Calculated properties

C10H16Cl2Si2 (space group P21/c) by r²SCAN+rVV10 → formation enthalpy -0.26 eV atom⁻¹
Cs2Dy2HfS6 (space group C2/m) by r²SCAN+rVV10 → formation enthalpy -2.10 eV atom⁻¹
RbCaPu2Cl8 (space group P2/m) by r²SCAN+rVV10 → formation enthalpy -2.48 eV atom⁻¹
Mo2Fe21B6 (space group Fm-3m) by r²SCAN → formation enthalpy -0.12 eV atom⁻¹
LaCr2Si2C (space group P4/mmm) by r²SCAN → formation enthalpy -0.42 eV atom⁻¹
Zn2InCr3S8 (space group R-3m) by r²SCAN → formation enthalpy -0.99 eV atom⁻¹
PaPuO4 (space group I41/amd) by r²SCAN+U → formation enthalpy -3.95 eV atom⁻¹
Sr5Zn2Sn5 (space group C2/m) by r²SCAN → formation enthalpy -0.60 eV atom⁻¹
Li2PdSb (space group F-43m) by r²SCAN → formation enthalpy -0.70 eV atom⁻¹
Sc5Hf3As8 (space group R-3m) by r²SCAN → formation enthalpy -1.44 eV atom⁻¹
Sr2MgIr4Sn3 (space group P-4m2) by r²SCAN → formation enthalpy -0.52 eV atom⁻¹
CrPd14Cu (space group P4/mmm) by r²SCAN → formation enthalpy -0.05 eV atom⁻¹